Computed values

r2SCAN predicts that Co2Fe4TeSe5 in Pm has a bulk modulus of 18 GPa.

r2SCAN predicts that SnP in P-3m1 has a bulk modulus of 45 GPa.

r²SCAN+rVV10 gives SnBi2 in P-3m1 a bulk modulus of 55 GPa.

r2SCAN predicts that RbTaO3 in Pm-3m has a bulk modulus of 206 GPa.

r2SCAN gives BeAl2SiO6 in I41/amd a bulk modulus of 221 GPa.

r²SCAN+U predicts that MnVO3 in Cc has a bulk modulus of 173 GPa.

r2SCAN gives ZrSnO4 in Pc a bulk modulus of 186 GPa.

r2SCAN gives SiBCP in P3m1 a bulk modulus of 191 GPa.

r2SCAN gives TlGaAl2S5 in Pna21 a bulk modulus of 27 GPa.

r2SCAN predicts that Zn3GaAl4 in P3m1 has a bulk modulus of 85 GPa.

r2SCAN gives ZrMoGe in P-62m a bulk modulus of 172 GPa.

r²SCAN+rVV10 gives NaTlSe in P3m1 a bulk modulus of 18 GPa.

r2SCAN predicts that NaGdTi2O6 in Cmc21 has a bulk modulus of 133 GPa.

r²SCAN+rVV10 predicts that PaRu3C in Pm-3m has a bulk modulus of 273 GPa.

r2SCAN gives Dy2MgPd2 in P4/mbm a bulk modulus of 83 GPa.

r2SCAN gives CdZnSb3As in P41 a bulk modulus of 43 GPa.